Computed values

r²SCAN+rVV10 predicts that the reaction N-H* + MoCp2H2 → N-MoH2(C5H5)* + CpH (MoCp2H2 = bis(cyclopentadienyl)dihydridomolybdenum) at a full inhibitor layer of acetylacetone (enol) (bound by Hacac + NH2* → C5H7O2* + NH3; 3.4 per nm²), less one molecule per cell, on amorphous Si3N4 film surface with NH2 and NH site densities of 4.3 and 4.3 nm⁻², respectively (1.16 nm² supercell) (remark: a spectator ligand has slipped on or left its metal; one patch of a glass that a learned potential made; the slab has a lower form) has a transition-state H–C distance (reacting atoms) of 2.33 Å, a transition-state Mo–N distance (reacting atoms) of 2.50 Å, a transition-state N–H distance (reacting atoms) of 1.49 Å, a transition-state Mo···C separation, minimum of 5 reacting pairs of 2.29 Å and a longest reacting Mo–C bond distance in the transition-state structure, of 5 of 2.34 Å.

r²SCAN+rVV10 predicts that the reaction O-H* + Ru(EtCp)2 → O-Ru(EtCp)* + EtCpH (Ru(EtCp)2 = bis(ethylcyclopentadienyl)ruthenium) at a full inhibitor layer of hexamethyldisilazane (bound by SiMe3(NHSiMe3) + H* → SiC3H9* + SiC3H11N; 0.7 per nm²) on methylated amorphous SiO2 with 2.8 × 10¹⁴ Si-CH3/cm² and 1.4 × 10¹⁴ OH/cm² (SiOCH model) (1.45 nm² supercell) (remark: one patch of a glass that a learned potential made; the slab may have a lower form) has a transition-state H–C distance (reacting atoms) of 1.35 Å, a transition-state Ru–O distance (reacting atoms) of 2.15 Å, a transition-state O–H distance (reacting atoms) of 1.26 Å, a transition-state Ru···C separation, minimum of 5 reacting pairs of 2.30 Å and a longest reacting Ru–C bond distance in the transition-state structure, of 5 of 3.09 Å.

r²SCAN+rVV10 predicts that the reaction O-H* + Hf(MeCp)2Me(OMe) → O-Hf(MeCp)2(OMe)* + CH4 (Hf(MeCp)2Me(OMe) = methoxo(methyl)bis(methylcyclopentadienyl)hafnium) at a full inhibitor layer of butylphosphonic acid (bound by BuPO3H2 + OH* → PC4H10O3* + H2O; 3.3 per nm²), less one molecule per cell, on amorphous HfO2 with 6.7 OH per nm² (1.19 nm² cell) (remark: an unconfirmed saddle; one patch of a glass that a learned potential made) has a transition-state H–C distance (reacting atoms) of 1.32 Å, a transition-state Hf–O distance (reacting atoms) of 3.68 Å, a transition-state O–H distance (reacting atoms) of 1.37 Å and a transition-state Hf–C distance (reacting atoms) of 2.37 Å.

r²SCAN+rVV10 predicts that the reaction O-H* + MoCp2H2 → O-MoH2(C5H5)* + CpH (MoCp2H2 = bis(cyclopentadienyl)dihydridomolybdenum) at a full inhibitor layer of acetic acid (bound by AcOH + OH* → C2H3O2* + H2O; 5.4 per nm²) on amorphous Al2O3 with 7.2 OH per nm² (1.11 nm² cell) (remark: one patch of a glass that a learned potential made; the reference layer relaxed to a lower form; the slab has a lower form) has a transition-state H–C distance (reacting atoms) of 1.45 Å, a transition-state Mo–O distance (reacting atoms) of 2.09 Å, a transition-state O–H distance (reacting atoms) of 1.24 Å, a transition-state Mo···C separation, minimum of 5 reacting pairs of 3.05 Å and a longest reacting Mo–C bond distance in the transition-state structure, of 5 of 4.75 Å.

r²SCAN+rVV10 predicts that the reaction O-H* + Ru(tmm)(CO)3 → O-Ru(CO)3(tmm·H)* (Ru(tmm)(CO)3 = tricarbonyl(trimethylenemethane)ruthenium) at a full inhibitor layer of (dimethylamino)trimethylsilane (bound by SiMe3(NMe2) + H* → SiC3H9* + C2H7N; 2.7 per nm²) on native oxide of molybdenum, modeled as amorphous MoO3 with 4.1 OH per nm² (1.46 nm² supercell) (remark: a surface atom is drawn up, over an unknown barrier; an unconfirmed saddle; one patch of a glass that a learned potential made) has a transition-state H–C distance (reacting atoms) of 2.02 Å, a transition-state Ru–O distance (reacting atoms) of 2.78 Å, a transition-state O–H distance (reacting atoms) of 0.98 Å and a transition-state Ru–C distance (reacting atoms) of 3.20 Å.